Computed values

alpha-quartz SiO$_2$ (P3$_2$21, no. 154), $\mathrm{As_{Si}}$, charge 0, spin 1/2, about C2 symmetry by r2SCAN on HSE06 geometries (remark: this charge is never the stable one) → net spin on all the As atoms 0.39 electrons, net spin on all the O atoms 0.60 electrons, net spin on all the Si atoms 0.01 electrons